| crystal | symmetry | system | theory | remark | result |
|---|---|---|---|---|---|
| RhGe | - | (100) film, about 9 Å thick | WC | - | density of states N(E) averaged over approximately EF ± 0.2 eV 0.671 states/eV per atom |
| RhAl3 | Pm-3m | (111) surface, 17.7 Å film | GGA-PBEsol | - | density of states N(E) averaged over approximately EF ± 0.2 eV 0.279 states/eV per atom |
| SrScSi4 | I-4m2 | (100) surface, 6.3 Å film | LDA | doubtful | density of states N(E) averaged over approximately EF ± 0.2 eV 0.444 states/eV per atom |
| ThCr2Si2-type barium iron arsenide(100) | - | 7.8 Å thick film | GGA-PBEsol | doubtful | density of states N(E) averaged over approximately EF ± 0.2 eV 1.031 states/eV per atom |
| LaCu2Si2(100) | I4/mmm | 4.2 Å thick film | GGA-PBE | - | density of states N(E) averaged over approximately EF ± 0.2 eV 0.413 states/eV per atom |
| CoNiAs2(11-20) | P-3m1 | 5.4 Å thick film | GGA-PBE | - | density of states N(E) averaged over approximately EF ± 0.2 eV 0.787 states/eV per atom |
| Ta | Im-3m | (001) surface, 6.6 Å film | GGA-PBEsol | - | density of states N(E) averaged over approximately EF ± 0.2 eV 1.261 states/eV per atom |
| LaCu2 | P6/mmm | - | GGA-PBEsol | - | density of states N(E) averaged over approximately EF ± 0.2 eV 0.602 states/eV per atom; avg. Fermi velocity vF 5.418 10⁵ m/s |
| ordered W0.5Mo0.5(100) | Cmmm | 9.4 Å thick film | revPBE | - | density of states N(E) averaged over approximately EF ± 0.2 eV 0.975 states/eV per atom |
| InAl2N2As | P3m1 | - | GGA-PBEsol | - | density of states N(E) averaged over approximately EF ± 0.2 eV 0.138 states/eV per atom |
| PtNi2(001) | Immm | 11.6 Å thick film | GGA-PBE | - | density of states N(E) averaged over approximately EF ± 0.2 eV 1.625 states/eV per atom; spin polarization near the Fermi level -72.28 %; largest local magnetic moment (spin contribution) 0.832 μ_B |
| AuAg2 | P-3m1 | - | GGA-PBE | - | density of states N(E) averaged over approximately EF ± 0.2 eV 0.276 states/eV per atom; avg. Fermi velocity vF 12.84 10⁵ m/s |
| FeCo4(110) | I4/mmm | 5.3 Å thick film | GGA-PBE | doubtful | density of states N(E) averaged over approximately EF ± 0.2 eV 1.226 states/eV per atom |
| IrRh5 | - | (100) film, about 13 Å thick ({111} on the underlying cubic axes) | GGA-PBEsol | - | density of states N(E) averaged over approximately EF ± 0.2 eV 1.395 states/eV per atom |
| TiNbCN(11-20) | P3m1 | 5.9 Å thick film | GGA-PBEsol | - | density of states N(E) averaged over approximately EF ± 0.2 eV 0.562 states/eV per atom |
| VSn2S3Se3 | Cm | - | PBE+D3(BJ) | - | density of states N(E) averaged over approximately EF ± 0.2 eV 0.475 states/eV per atom; spin polarization near the Fermi level 64.33 %; largest local magnetic moment (spin contribution) 1.118 μ_B |
| AgCuAl2(110) | P4mm | 4.0 Å thick film | GGA-PBE | doubtful | density of states N(E) averaged over approximately EF ± 0.2 eV 0.375 states/eV per atom |
| WP2 | Cmc21 | (010) surface, 11.1 Å film | GGA-PBEsol | - | density of states N(E) averaged over approximately EF ± 0.2 eV 0.382 states/eV per atom |
| rock-salt thorium monosulphide | - | - | r²SCAN+SOC | - | density of states N(E) averaged over approximately EF ± 0.2 eV 0.621 states/eV per atom |
| aluminium (Al) | - | (001) slab, 16.1 Å thick film | GGA-PBEsol | doubtful | density of states N(E) averaged over approximately EF ± 0.2 eV 0.483 states/eV per atom |
| NaCl-type scandium monobismuthide(001) | - | 14.9 Å thick film | vdW-DF-cx | - | density of states N(E) averaged over approximately EF ± 0.2 eV 0.193 states/eV per atom |
| Ag2CuAl(100) | I-4m2 | 3.8 Å thick film | GGA-PBEsol | - | density of states N(E) averaged over approximately EF ± 0.2 eV 0.427 states/eV per atom |
| BaMgSi(100) | P4/nmm | 6.9 Å thick film | WC | - | density of states N(E) averaged over approximately EF ± 0.2 eV 0.432 states/eV per atom |
| palladium (Pd) | - | (111) slab, 6.7 Å thick film | r²SCAN | - | density of states N(E) averaged over approximately EF ± 0.2 eV 2.237 states/eV per atom |